Calculated properties

La5Pb3Se (P63/mcm), neutral C interstitial, 36-atom cell; r2SCAN+SOC; density of states N(E) averaged over approximately E$_{F}$ ± 0.4 eV 0.572 states/eV per atom